Task: estimate the HSE06 hybrid DFT result for ZnRh2In [Fm-3m, #225].
Answer: lowest optical phonon at the zone centre (negative if imaginary) 178.0 cm⁻¹